{"formula": "diamond cubic elemental silicon", "sg": "Fd-3m, #227", "case": "substitutional chlorine (ClSi), charge +2, spin 1/2, about C2v symmetry, nucleus: Si with 3 Si at 2.33 to 2.35 Å and 1 Cl at 2.47 Å, 4.42 Å from the atom with the most spin, mean of 2 alike", "xc": "PBEsol on HSE06 geometries", "remark": "another electronic state than HSE06's", "∫(ρ↑ − ρ↓) dV over the atom's Voronoi cell [electrons]": 0.039}